DFT results

the first intermediate in the aqueous cleavage of the Si-As bond of SiH2(OH)-AsH2 (a cluster model of arsenic-doped silicon) by OH⁻ (3 further explicit waters, etchant at 1 mol/L, associative path; at this point: adduct) was studied in ωB97M-V/SMD//B3LYP-D4, where its Wiberg index of the scissile Si–As bond to the leaving group equals 0.58, its IAO charge on the central Si atom equals 1.16 e and its IAO charge q(As) of the leaving atom equals -0.43 e. the first intermediate in the aqueous cleavage of the Si-As bond of Si(OH)3-AsH2 (a cluster model of arsenic-doped silicon) by water (3 further explicit waters, in pure water, associative path; at this point: adduct) was studied in ωB97M-V/SMD//B3LYP-D4, where its Wiberg index of the scissile Si–As bond to the leaving group equals 0.89, its IAO charge on the central Si atom equals 1.58 e and its IAO charge q(As) of the leaving atom equals -0.13 e. Within ωB97M-V/SMD//B3LYP-D4, the second transition state in the aqueous cleavage of the Si-As bond of Si(OH)3-AsH2 (a cluster model of arsenic-doped silicon) by water (3 further explicit waters, in pure water, associative path; at this point: Si-As breaks) is found to have a Wiberg index of the scissile Si–As bond to the leaving group of 0.21, an IAO charge on the central Si atom of 1.88 e and an IAO charge q(As) of the leaving atom of -0.63 e. the second transition state in the aqueous oxidation of the Si-As bond of Si(OH)3-AsH2 (a cluster model of arsenic-doped silicon) by H2O2 (3 further explicit waters, etchant at 1 mol/L, multistep oxidation; at this point: H transfer) was studied in ωB97M-V/SMD//B3LYP-D4, where its Wiberg index of the scissile Si–As bond to the leaving group equals 0.81, its IAO charge on the central Si atom equals 1.60 e and its IAO charge q(As) of the leaving atom equals -0.17 e. Within ωB97M-V/SMD//B3LYP-D4, the second transition state in the aqueous cleavage of the Si-As bond of SiH2(OH)-AsH2 (a cluster model of arsenic-doped silicon) by HF (3 further explicit waters, etchant at 1 mol/L, associative path; at this point: Si-As breaks and 2 H transfers) is found to have a Wiberg index of the scissile Si–As bond to the leaving group of 0.54, an IAO charge on the central Si atom of 1.25 e and an IAO charge q(As) of the leaving atom of -0.16 e. Within ωB97M-V/SMD//B3LYP-D4, the first intermediate in the aqueous oxidation of the Si-As bond of Si(OH)3-AsH2 (a cluster model of arsenic-doped silicon) by H2O2 (3 further explicit waters, etchant at 1 mol/L, multistep oxidation; at this point: adduct) is found to have a Wiberg index of the scissile Si–As bond to the leaving group of 0.80, an IAO charge on the central Si atom of 1.61 e and an IAO charge q(As) of the leaving atom of -0.18 e.